* non-crystalline In–Ga–Zn oxide with [In]:[Ga]:[Zn] = 2:3:1, O atom (bonded to 1 In, 2 Ga and 1 Zn; 3.61 Å from the defect) at interstitial H (charge -1; as a hydroxyl; nearest metals In at 2.3 Å, Ga at 2.5 Å, Ga at 2.6 Å, Ga at 2.7 Å and Zn at 3.0 Å): LAK on r2SCAN geometries (remark: such values missed their lab check; a learned potential made the glass; metals trap two of the electrons, and in HSE06 such forms are almost never as stable as charge +1; includes a lasting rearrangement of the glass) ¹⁷O quadrupole coupling constant (C_Q) -2.40 MHz
* non-crystalline In–Ga–Zn oxide with [In]:[Ga]:[Zn] = 1:2:1, O atom (bonded to 1 In and 2 Ga; 3.99 Å from the defect) at interstitial H (charge -1; as a hydroxyl; nearest metals Ga at 2.4 Å, Ga at 2.4 Å, In at 2.8 Å, Ga at 2.9 Å and Ga at 3.0 Å): r²SCAN (remark: such values missed their lab check; a learned potential made the glass; it may ionize in a larger cell; metals trap two of the electrons, and in HSE06 such forms are almost never as stable as charge +1; includes a lasting rearrangement of the glass) ¹⁷O quadrupole coupling constant (C_Q) 5.14 MHz, EFG tensor asymmetry 0.34
* amorphous InZnO_x (In/Zn = 1/2), O atom (bonded to 1 In and 3 Zn; 3.09 Å from the defect) at an O vacancy holding one H (charge -1; as H on metal; the missing O was bonded to 4 Zn; nearest metals Zn at 1.6 Å, Zn at 1.6 Å, Zn at 1.8 Å, Zn at 2.1 Å and Zn at 3.3 Å): LAK on r2SCAN geometries (remark: such values missed their lab check; a learned potential made the glass; it may ionize in a larger cell; metals trap two of the electrons, and in HSE06 such forms are almost never as stable as charge +1) ¹⁷O quadrupole coupling constant (C_Q) 3.37 MHz
* amorphous GaZnO_x (Ga/Zn = 2/1), O atom (bonded to 2 Ga and 1 Zn; 2.97 Å from the defect) at an O vacancy (charge +2; the missing O was bonded to 2 Ga and 1 Zn; nearest metals Zn at 2.2 Å, Ga at 2.9 Å, Ga at 3.4 Å, Ga at 3.4 Å and Zn at 3.4 Å): LAK on r2SCAN geometries (remark: such values missed their lab check; a learned potential made the glass; includes a lasting rearrangement of the glass) ¹⁷O quadrupole coupling constant (C_Q) 4.21 MHz
* amorphous GaZnO_x (Ga/Zn = 1/2), O atom (bonded to 1 Ga and 2 Zn; 3.08 Å from the defect) at interstitial H (charge -1; as H on metal; nearest metals Zn at 1.6 Å, Zn at 1.6 Å, Ga at 3.0 Å, Zn at 3.5 Å and Zn at 3.6 Å): LAK on r2SCAN geometries (remark: such values missed their lab check; a learned potential made the glass; usually not the lowest form at this charge; includes a lasting rearrangement of the glass) ¹⁷O quadrupole coupling constant (C_Q) 4.31 MHz
* amorphous GaZnO_x (Ga/Zn = 1/1), O atom (bonded to 1 Ga and 2 Zn; 3.47 Å from the defect) at interstitial H (charge -1; as a hydroxyl; nearest metals Ga at 2.5 Å, Ga at 2.6 Å, Zn at 2.6 Å, Zn at 2.9 Å and Zn at 3.4 Å): LAK on r2SCAN geometries (remark: such values missed their lab check; a learned potential made the glass; metals trap two of the electrons; includes a lasting rearrangement of the glass) ¹⁷O quadrupole coupling constant (C_Q) 3.78 MHz
* amorphous GaZnO_x (Ga/Zn = 5/1), O atom (bonded to 2 Ga and 1 Zn; 3.24 Å from the defect) at an O vacancy (charge +2; the missing O was bonded to 2 Ga and 1 Zn; nearest metals Ga at 1.8 Å, Zn at 2.4 Å, Ga at 2.5 Å, Ga at 3.2 Å and Ga at 3.5 Å): r²SCAN (remark: such values missed their lab check; a learned potential made the glass) ¹⁷O quadrupole coupling constant (C_Q) 4.62 MHz, EFG tensor asymmetry 0.27
* non-crystalline In–Ga–Zn oxide with [In]:[Ga]:[Zn] = 2:1:3, O atom (bonded to 2 Ga and 1 Zn; 2.73 Å from the defect) at interstitial H (charge -1; as a hydroxyl; nearest metals Zn at 2.5 Å, Zn at 2.5 Å, In at 2.7 Å, Ga at 2.7 Å and Zn at 3.2 Å): r²SCAN (remark: such values missed their lab check; a learned potential made the glass; it may ionize in a larger cell; metals trap two of the electrons, and in HSE06 such forms are almost never as stable as charge +1) ¹⁷O quadrupole coupling constant (C_Q) 5.59 MHz, EFG tensor asymmetry 0.22
* non-crystalline In–Ga–Zn oxide with [In]:[Ga]:[Zn] = 3:2:1, O atom (bonded to 2 In and 1 Ga; 3.44 Å from the defect) at an O vacancy holding one H (charge +1; as H on metal; the missing O was bonded to 2 In, 1 Ga and 1 Zn; nearest metals In at 2.0 Å, In at 2.1 Å, Ga at 2.7 Å, Zn at 2.9 Å and Zn at 3.0 Å): HSE06 on r2SCAN geometries (remark: such values missed their lab check; a learned potential made the glass) ¹⁷O quadrupole coupling constant (C_Q) 4.30 MHz
* amorphous InGaO_x (In/Ga = 1/2), O atom (bonded to 1 In and 2 Ga; 2.61 Å from the defect) at interstitial H (charge -1; as H on metal; nearest metals Ga at 1.6 Å, Ga at 2.2 Å, Ga at 2.6 Å, In at 2.8 Å and Ga at 3.1 Å): HSE06 on r2SCAN geometries (remark: such values missed their lab check; a learned potential made the glass; usually not the lowest form at this charge; the sign means little, as η is near 1) ¹⁷O quadrupole coupling constant (C_Q) 4.70 MHz
* non-crystalline In–Ga–Zn oxide with [In]:[Ga]:[Zn] = 1:1:4, O atom (neighbours Ga at 1.84 Å (which has 4 O), Ga at 1.92 Å (3 O), Zn at 1.98 Å (5 O); 2.86 Å from the defect) at an O vacancy holding one H (charge -1; as H on metal; the missing O was bonded to 1 Ga and 2 Zn; nearest metals Ga at 1.6 Å, Zn at 1.7 Å, Zn at 2.3 Å, Zn at 3.1 Å and Zn at 3.2 Å): HSE06 on r2SCAN geometries (remark: such values missed their lab check; a learned potential made the glass; metals trap two of the electrons, and in HSE06 such forms are almost never as stable as charge +1) ¹⁷O quadrupole coupling constant (C_Q) 4.86 MHz, EFG tensor asymmetry 0.75
* amorphous form of InGaZnO4, O atom (bonded to 3 In and 1 Zn; 3.30 Å from the defect) at an O vacancy holding one H (charge -1; as H on metal; the missing O was bonded to 2 In and 1 Zn; nearest metals In at 1.8 Å, In at 1.9 Å, Zn at 2.2 Å, Ga at 2.8 Å and Ga at 3.0 Å): LAK on r2SCAN geometries (remark: such values missed their lab check; a learned potential made the glass; the structure isn't a minimum in HSE06; it may ionize in a larger cell; metals trap two of the electrons, and in HSE06 such forms are almost never as stable as charge +1) ¹⁷O quadrupole coupling constant (C_Q) 1.98 MHz
* amorphous form of Ga2O3, O atom (bonded to 3 Ga; 2.88 Å from the defect) at an O vacancy holding one H (charge +1; as H on metal; the missing O was bonded to 3 Ga; nearest metals Ga at 2.0 Å, Ga at 2.0 Å, Ga at 2.2 Å, Ga at 3.1 Å and Ga at 3.3 Å): LAK on r2SCAN geometries (remark: such values missed their lab check; a learned potential made the glass) ¹⁷O quadrupole coupling constant (C_Q) 4.38 MHz
* non-crystalline In–Ga–Zn oxide with [In]:[Ga]:[Zn] = 1:4:1, O atom (bonded to 1 In, 1 Ga and 1 Zn; 2.66 Å from the defect) at interstitial H (charge +1; as a hydroxyl; nearest metals Ga at 2.4 Å, In at 2.8 Å, Ga at 2.8 Å, Ga at 3.0 Å and In at 3.1 Å): HSE06 on r2SCAN geometries (remark: such values missed their lab check; a learned potential made the glass) ¹⁷O quadrupole coupling constant (C_Q) -4.17 MHz
* non-crystalline In–Ga–Zn oxide with [In]:[Ga]:[Zn] = 5:1:3, O atom (bonded to 3 In and 1 Zn at 2.01 to 2.36 Å), defect-free, quenched sample 6: r²SCAN (remark: such values missed their lab check; a learned potential made the glass) ¹⁷O quadrupole coupling constant (C_Q) -2.90 MHz, EFG tensor asymmetry 0.51
* amorphous In-Ga-Zn oxide (In:Ga:Zn = 4:2:3), O atom (bonded to 1 In, 1 Ga and 1 Zn; to 2 In, 1 Ga and 1 Zn without the defect; 3.54 Å from the defect) at an O vacancy with one H 2.8 Å away (charge -1; as H on metal; the missing O was bonded to 3 In; the metals nearest to the vacant site are In at 1.9 Å, In at 2.0 Å, In at 2.5 Å, In at 3.1 Å and In at 3.2 Å): LAK on r2SCAN geometries (remark: such values missed their lab check; a learned potential made the glass; metals trap two of the electrons, and in HSE06 such forms are almost never as stable as charge +1) ¹⁷O quadrupole coupling constant (C_Q) 2.85 MHz